Simulation summary

* ZnNiAs₂O₇ (space group #14): r2SCAN+U maximum on-site magnetic moment 1.69 μB, spontaneous magnetization 0.00 T, energy advantage of parallel spin alignment over the best alternative arrangement -2 meV per magnetic atom
* Cu₁₆Mg₇TiO₃₂ (space group #5): r2SCAN+U (remark: the magnetic order is undecided) maximum on-site magnetic moment 0.66 μB, spontaneous magnetization 0.04 T, energy advantage of parallel spin alignment over the best alternative arrangement 0.0 meV per magnetic atom